DFT results

Crystal  Symmetry  System  Theory  Remark  E_f [eV/atom]
1T'-MoTe2  -  2D sheet, 1-layer  DFT-LDA  doubtful: it includes the strain energy of another functional's geometry  -0.22
trigonal SnSi7C4Ge4  P3m1, trigonal  -  PET-OMat-S (machine-learned potential)  -  0.35
monoclinic NiCoSi4  C2/m, monoclinic  -  PBE+rVV10L  doubtful: it includes the strain energy of another functional's geometry  -0.46
AlInGa2O6  R3  -  r2SCAN meta-GGA  doubtful: it includes the strain energy of another functional's geometry  -2.27
Tl2Te5  I4/m  -  DFT (PBEsol)  -  -0.02
monoclinic ordered GeS0.5Se0.5  P21/m, monoclinic  -  WC  doubtful: it includes the strain energy of another functional's geometry  -0.27
tetragonal Ag4SrBaAs4  I41/amd, tetragonal  -  RPBE+D3  doubtful: it includes the strain energy of another functional's geometry  -0.52
tetragonal Cs2NO8I  I-4m2, tetragonal  -  DFT-LDA  -  -0.71
rhombohedral AlGaNAs  R3m, rhombohedral  -  PBE+D3  doubtful: it includes the strain energy of another functional's geometry  -0.30
rhombohedral GeBi2Te4  R-3m, rhombohedral  2D sheet, 1-layer  DFT-LDA  -  -0.14
FeCo2Ni  I-4m2  -  DFT (PBEsol)  -  -0.01
orthorhombic InScY2N4  Pmmm, orthorhombic  -  RPBE  doubtful: it includes the strain energy of another functional's geometry  -1.04
trigonal Sr2BaSi6N2O12  P-3, trigonal  -  WC  doubtful: it includes the strain energy of another functional's geometry  -2.77
orthorhombic Al4TaTi  Amm2, orthorhombic  -  DFT (PBE)  doubtful: it includes the strain energy of another functional's geometry  -0.34
orthorhombic Si2C  Imm2, orthorhombic  -  PET-MAD-S 1.6 (machine-learned potential)  -  0.06
monoclinic WNbS4  Cm, monoclinic  -  optB88-vdW  -  -1.19